Calculated properties

When TaNb<sub>3</sub>V<sub>2</sub>C<sub>6</sub> in C2/m, No. 12 is calculated with GGA-PBEsol, the min. internuclear distance is 2.075 Å.
When a neutral In vacancy (site 5 of 7) in In7GaN8 in P3m1 (48-atom cell, from the pure elements) is calculated with GGA-PBEsol, the defect formation enthalpy ΔH<sub>f</sub> is 6.58 eV.
We ran LDA on a (11-20) slab of FePtSi<sub>4</sub> in R-3m, No. 166 (film 3.8 angstroms in thickness) (remark: doubtful) and found that its electronic density of states near the Fermi level (within about 0.2 eV) is 0.553 states/eV per atom.
When the (11-20) surface of Li5Cl3Br2 in R-3m (3.6 Å film) is calculated with PET-MAD-S 1.6+D3(BJ) (machine-learned potential), the surface energy is 0.36 J/m2.